When the band of the bend of OH bonded to Si (mixed with the Si-O stretch of OH bonded to Si; motion of the slab's own bonds; one mode per cell) at the reacting site after the step H2O(g) → OH* + H* (at two bonded surface atoms (bare Si and bare Si)) on otherwise H-covered Si(110) (1.3 nm² cell) is calculated with r2SCAN+rVV10 (remark: the product may have lower forms), the harmonic vibrational frequency is 888 cm⁻¹.
We ran r2SCAN+rVV10 on a gain peak (mostly the O-H stretch of hydrogen-bonded OH bonded to Si; the lower in wavenumber of 2 such) in the infrared difference spectrum (after less before, reacting groups only, field normal to the surface, 20 cm-1 line width) of the step Hf-O-H* + InMe3 → Hf-O-InMe2* + CH4 (earlier: HfCl4 binds at O-H and loses Cl as HCl, then H2O replaces the grafted group's Cl with OH, releasing HCl (three times)) on α-cristobalite SiO2(101) with 4.9 single silanols per nm² (1.6 nm² cell) (remark: such values missed their lab check in r2SCAN+rVV10; the product may have lower forms) and found that its harmonic vibrational frequency is 2965 cm⁻¹.
We ran DFT (PBEsol) on the band of the symmetric Mo-N stretch of NH2 bonded to two Mo (one mode per cell) at the reacting site before the step NH2* → NH* + H* (earlier: NH2 is adsorbed alone) on pristine Mo(110) slab (in-plane cell area of 1.1 nm²) (remark: such values missed their lab check in r2SCAN+rVV10) and found that its harmonic vibrational frequency is 517 cm⁻¹.
When a Si-for-Ga substitution paired with a Zn-for-Ga substitution (Si_Ga–Zn_Ga) in wurtzite GaN (charge 0, C1 symmetry, local vibrational mode: the 2nd highest of 8, mainly a stretch of N-Si) is calculated with PBEsol at r2SCAN's lattice (remark: may lie within the host's longitudinal optical band), the harmonic frequency is 751 cm⁻¹.
When the band of the rock of CH3 bonded to N (mixed with the antisymmetric N-C stretch of CH3 bonded to N; the 3rd highest in wavenumber of 3 such; 6 modes per cell) at the reacting site after the step Ti(NMe2)4 → Ti(NMe2)3* + NMe2* on pristine Ru(0001) slab (in-plane cell area of 1.0 nm²) is calculated with DFT (PBEsol) (remark: such values missed their lab check in r2SCAN+rVV10; the product may have lower forms), the intensity-weighted ⟨ν̃_harm⟩ is 1026 cm⁻¹.
When In on Ga's site next to Si on Ga's site in beta-Ga2O3 [C2/m] (charge +1, at a 6-fold site of Ga and a 4-fold site of Ga, C1 symmetry, local vibrational mode: the 2nd highest of 4) is calculated with HSE06 at r2SCAN's lattice (remark: its lab check passed, but had no case like this), the harmonic frequency is 912 cm⁻¹.
We ran DFT (r2SCAN) on a B-for-Si substitution paired with a P-for-Si substitution (B_Si–P_Si) in beta-Si3N4 [P63/m] (charge +1, C1 symmetry, local vibrational mode: the highest of 2 found about its light atoms, in a phonon gap) (remark: its lab check passed, but had no case like this; the defect has a further local mode, which wasn't calculated) and found that its harmonic frequency is 818 cm⁻¹ and its harmonic mode frequency ω (84-site supercell, Brillouin zone sampled at one point) is 809 cm⁻¹.
When F on O's site next to interstitial H in HfO2 [Pca21] (charge -2, at a 3-fold site of O, C1 symmetry, local vibrational mode: the 2nd highest of 3) is calculated with PBEsol at r2SCAN's lattice, the harmonic mode frequency ω (96-site supercell, Brillouin zone sampled at one point) is 1278 cm⁻¹.
When Hf on Y's site next to Si on Y's site in cubic Y2O3 [Ia-3] (charge 0, C1 symmetry, local vibrational mode: the 2nd highest of 3, mainly a stretch of O-Si) is calculated with PBEsol at r2SCAN's lattice (remark: its lab check passed, but had no case like this), the harmonic frequency is 719 cm⁻¹.
When the band of the skeletal bend at Si bonded to four O (mixed with the skeletal bend at O bonded to C and Si; the lower in wavenumber of 2 such; 5 modes per cell) at the reacting site after the step O-H* + Si(OEt)4 → O-Si(OEt)3* + EtOH on amorphous InGaZnO4 slab bearing 6.9 OH per square nanometer of surface (in-plane cell area of 1.2 nm²) is calculated with rev-vdW-DF2 (remark: such values missed their lab check in r2SCAN+rVV10; one small patch, and a learned potential made the glass; the product may have lower forms; less sure, as it couples to atoms that were held), the intensity-weighted ⟨ν̃_harm⟩ is 375 cm⁻¹.
When the band of the Ga-O stretch of OH bonded to Ga (3 modes per cell) at the reacting site after the step O-H* + SiMe3(NMe2) → O-SiMe3* + HNMe2 on GaAs(110), with one OH on each top Ga and one H on each top As (1.4 nm² cell) is calculated with r2SCAN+rVV10 (remark: the product may have lower forms), the intensity-weighted ⟨ν̃_harm⟩ is 623 cm⁻¹ and the harmonic frequency of the deuterated isotopologue (D replacing H) is 605 cm⁻¹.
We ran RPBE on Mo on W's site next to interstitial H in 2H-WSe2 [P63/mmc] (2H polytype, at the measured lattice, charge +1, Cs symmetry, local vibrational mode: the highest of 3 found about its light atoms) and found that its harmonic frequency is 1350 cm⁻¹.